{"formula": "ordered Nb0.5Ta0.5Si2", "sg": "F222, #22", "xc": "PET-OMat-S (machine-learned potential)", "G_Hill [GPa]": 124.5, "E_Hill [GPa]": 302.4}